First-principles data

Q: What does r2SCAN give for BaCaAu₄In₂ (R3̄m)?
A: The bare plasma frequency ωpl is 5.47 eV, the RMS Fermi velocity is 7.66 ×10⁵ m/s, the figure of merit ρ0λ is 13.5 ×10⁻¹⁶ Ω m², the lowest Drude plasma frequency is 2.99 eV, the plasma frequency along the direction where it is highest is 6.35 eV and the product of resistivity and electron mean free path along the most favourable axis is 10.4 ×10⁻¹⁶ Ω m².

Q: What does r²SCAN+rVV10 shifted to the HSE06 gap give for NdTeCl (P4/nmm)?
A: The static index of refraction (electronic only) is 2.84, the high-frequency dielectric constant is 8.06, the index of refraction at 589 nm is 3.12, the Δn (long-wavelength limit) is 0.217, the optical anisotropy Δn (589 nm) is 0.300 and the E_onset (direct absorption, α = 1/μm) is 1.35 eV.

Task: estimate the r²SCAN shifted to the HSE06 gap result for Fr2Ga2Sb2O7 (P-3m1).
Answer: static index of refraction (electronic only) 1.80, high-frequency dielectric constant 3.25, index of refraction at 589 nm 1.84, Δn (long-wavelength limit) 0.050, optical anisotropy Δn (589 nm) 0.061 and Abbe number Vd 28

Task: estimate the r2SCAN result for Nb3PdCu (I4mm).
Answer: colour parameter L* 81, CIE a* -1, CIE b* 0.00 and C* 1

Task: estimate the r2SCAN result for Mg(BF4)F (C2/c).
Answer: valence-band separation Ev1 − Ev2 0.00 eV

Task: estimate the r²SCAN+U result for CaInMo2O8 (I-4).
Answer: C16 26.7 GPa

Q: What does r²SCAN+U shifted to the HSE06 gap give for K₂Co₃(P₂O₇)₂·2H₂O (P2₁/c)?
A: The E_onset (direct absorption, α = 1/μm) is 5.00 eV, the calculated absorption edge offset above Eg is 0.22 eV, the E_onset (direct absorption, α = 10/μm) is 7.74 eV, the 589 nm absorption coefficient due to k-conserving transitions is 0.00 per μm and the ideal solar conversion efficiency of a 0.5 micron thick PV cell without phonon-assisted absorption is 0.0 %.

Task: estimate the r2SCAN result for BaGa₃ (P6₃/mmc).
Answer: real part of the relative permittivity at 633 nm -2.1 and imaginary dielectric function ε2(633 nm) 12